Simulation summary

When a random alloy of ScSi0.233Ga0.767 (Cmcm) is calculated with r²SCAN, the mean nearest-neighbour Sc–Si distance is 2.87 Å, the mean nearest-neighbour Sc–Ga distance is 2.89 Å, the mean separation between nearest-neighbor silicon atoms is 2.44 Å, the mean nearest-neighbour Si–Ga distance is 2.49 Å and the mean separation between nearest-neighbor gallium atoms is 2.52 Å.